compound  space group  case  theory  result
BiTe  P$\bar{3}$m1  -  derived from Boltzmann transport at a constant relaxation time (r2SCAN's bands fitted to HSE06's, with spin-orbit coupling), and from Boltzmann transport with scattering in proportion to the density of states (r2SCAN's bands fitted to HSE06's, with spin-orbit coupling)  zero-doping Seebeck coefficient α at 300 K on which the constant-τ and τ⁻¹ ∝ DOS models agree 20 μV/K
BeAlON  R3m  temperature: 300, grain: 20  Boltzmann equation in r2SCAN  ⟨Γ/ω⟩ (phonon BTE, r2SCAN, 300 K) 11.64 %
CuGaGeSiAs2P2  P1  -  HSE06 hybrid DFT  theoretical smallest direct gap 1.54 eV; theoretical fundamental gap including spin–orbit effects 1.32 eV; density ρ 4.57 g/cm³; energy above the convex hull of competing phases 18 meV atom⁻¹
K4MgP14  P1  -  HSE06 hybrid DFT  theoretical electronic band gap 3.04 eV